First-principles data

monoclinic Co3PtGe4 in C2/m by PBEsol -> minimum optical phonon frequency ω_min at the Γ point (imaginary modes negative) 35.02 cm-1
monoclinic NbPtS4 in P2/m by PBEsol -> average DOS within approximately ±0.2 eV of the Fermi level 0.583 states/eV per atom
rhombohedral BaOsF6 in R-3m, at 5 GPa by SevenNet-l3i5 (machine-learned potential) -> atomic volume 14.4 A^3/atom
CoCu2Sn4 in C2/m by LDA (remark: doubtful: it includes the strain energy of another functional's geometry) -> heat of formation 0.02 eV per atom
hexagonal Y3FeInS7 in P63 by PET-OMat-S (machine-learned potential) -> heat of formation -1.43 eV per atom
monoclinic Hf2Ti4NiSb in Pm, -0.8% biaxial strain parallel to (100) by HSE12s -> atomic volume 17.5 A^3/atom
hexagonal MgAu2Ga in P63/mmc by SCAN -> average DOS within approximately ±0.2 eV of the Fermi level 0.206 states/eV per atom
rhombohedral BaLi4Bi2 in R-3m by SCAN+rVV10 -> me* 0.36 m0
InGeSb in Cm by PBEsol -> average DOS within approximately ±0.4 eV of the Fermi level 0.428 states/eV per atom
tetragonal ZnHgSi2P4 in I-4 by PBEsol -> atomic volume 19.7 A^3/atom
trigonal SrZrTeO6 in P312 by WC -> calculated lowest direct band-gap energy E_dir 2.866 eV
Hf3TiO8 in P-4m2, on the lattice of Hf3ZrO8 by r²SCAN -> me* 1.41 m0
tetragonal Mg4GeTeSe4 in I4/m by HSE06 -> calculated band-gap energy 1.18 eV
orthorhombic TiNbNi2Cu in Ama2 by PBEsol -> heat of formation -0.19 eV per atom
rhombohedral InGaZnO4 (indium gallium zinc oxide) in R3m by r²SCAN (remark: doubtful) -> hole effective mass (harmonic mean over directions) 1.205 m0
tetragonal Nb3Mn2Ag in P4/mmm by PBEsol -> single-crystal elastic constant C33 263.4 GPa, single-crystal elastic constant C44 74.97 GPa, ν (Hill average) 0.331, vL (polycrystal) 5.643 km/s, transverse acoustic velocity vT in polycrystalline form 2.839 km/s, Debye temperature derived from elastic moduli 383.6 K
VRuCoAl in P4mm, on the lattice of VRuCoGa by LDA -> magnetization M 0.00 Bohr magnetons per atom
tetragonal Cs2SnCl2At2 in I4/mmm, at 2 GPa by r²SCAN -> hole effective mass (harmonic mean over directions) 0.233 m0
tetragonal Pt3HgIn2 in P4/mmm, +4.5% (001) biaxial strain, out-of-plane dimension fixed by r²SCAN -> average DOS within approximately ±0.2 eV of the Fermi level 0.440 states/eV per atom, ΔE vs. the undeformed cell 57.28 meV/atom, ⟨σ∥⟩ (tension positive) 9.883 GPa
orthorhombic CaMg2Ir in Cmcm by PET-OMAD-S (machine-learned potential) -> heat of formation -0.31 eV per atom
trigonal In7Sn2 in P-31m by PBEsol -> calculated band-gap energy 0.00 eV
hexagonal CsCoBr3 in P63/mmc by MACE-MPA-0 (machine-learned potential) -> K0 11 GPa
CaHfPb2O6 in F-43m by r²SCAN (remark: doubtful) -> hole effective mass (harmonic mean over directions) 1.486 m0
hexagonal close-packed nickel by CHGNet 0.3.0 (machine-learned potential) -> K0 224 GPa; vs lab value: Ni (Fm-3m): bulk modulus = 177.3 GPa (293 K, unmagnetised, soft)